First-principles data

formula  system  method  remark  mean internuclear distance r of the bonds taking part in the stretch [Å]  bond-projected interatomic force constant in Cartesian coordinates [eV/Å²]  weight of the assigned motion in the band [%]
α-cristobalite SiO<sub>2</sub>(101) with a single-silanol density of 4.9 nm⁻²  band of the Si-O stretch of OH bonded to Si (the lower in wavenumber of 2 such; 3 modes per cell) at the reacting site after the step Ge-O-H* + HfCl4 → Ge-O-HfCl3* + HCl (earlier: GeCl4 binds at O-H and loses Cl as HCl, then H2O replaces the grafted group's Cl with OH, releasing HCl (three times)), slab model with a cell area of 1.6 nm²  r2SCAN+rVV10  the product may have lower forms  1.626  26.3  71